Formula, Symmetry, Case, Method, Remark, Surface energy [J/m^2]
Ta5W4Cu, P4/mmm, "(110) surface, 6.8 Å film", SOGGA, doubtful: it includes the strain energy of another functional's geometry, 3.20
(1 1 0)-oriented calcium pyroniobate surface, No. 12, 10.9 Å thick, r²SCAN, -, 0.79
(1 0 0)-oriented Tl3Cs2Cl5 surface, No. 12, 13.3 Å thick, r²SCAN, -, 0.23
(1 0 0)-oriented MoTa2 surface, No. 12, 16.0 Å thick, HSE06, doubtful: it includes the strain energy of another functional's geometry, 3.31
(11-20)-oriented AlNb4GeC2 surface, No. 187, 7.9 Å thick, r²SCAN, -, 2.48
(1 1 0)-oriented NbTa2TiC4 surface, No. 123, 8.8 Å thick, HSE06, doubtful: it includes the strain energy of another functional's geometry, 1.63
AlB2-type MgB2, P6/mmm, "(10-11) surface, 6.3 Å film", optB86b-vdW, doubtful: it includes the strain energy of another functional's geometry, 2.17
(1 0 1)-oriented PdRb2Br4Cl2 surface, No. 139, 11.8 Å thick, sX-LDA, doubtful: it includes the strain energy of another functional's geometry, 0.11
(1 1 0)-oriented CoMoTaTi surface, No. 216, 8.7 Å thick, SevenNet-0 (machine-learned potential), -, 2.22
Mg3Hg2Se5, I-4m2, "(100) surface, 4.3 Å film", PBEsol, -, 0.31
(1 1 0)-oriented Ir4Sc5Mg surface, No. 123, 6.6 Å thick, HSE06, doubtful: it includes the strain energy of another functional's geometry, 1.75
Ba5P4, Cmce, "(001) surface, 4.2 Å film", r²SCAN, -, 0.51